At the HSE06 hybrid DFT level, a neutral interstitial nitrogen atom (N<sub>i</sub>) in InNi<sub>6</sub>V in P4/mmm (simulation box of 32 atoms) shows a near-Fermi-level density of states (DOS, window half-width ≈ 0.4 eV) of 0.380 states/eV per atom.
At the r2SCAN+D3(BJ) level, a Sn atom occupying a Ge lattice site in Au2 Ba1 Ge1 Te4 in I222, #23 (1 in every 4 substituted) shows a substitution energy E<sub>sub</sub> of -0.31 eV.